r²SCAN+U gives Co3Mn4O8 [R-3m] a net moment of 0.33 μB/atom. r²SCAN+U gives Li₃FePtO₅ [P2₁/m, #11] a net moment of 0.00 μB/atom. r²SCAN+rVV10 gives LiOH·2H₂O [P4mm, #99] a net moment of 0.00 μB/atom. DFT-PBE gives Fe₂Co₄AlSi [P4/mmm, #123] a net moment of 1.34 μB/atom. Experiment gives Co2FeAl0.5Si0.5 (alloy, Heusler, Fm-3m) a saturation moment per atom of 1.38 μB (epitaxial film, SQUID magnetometry).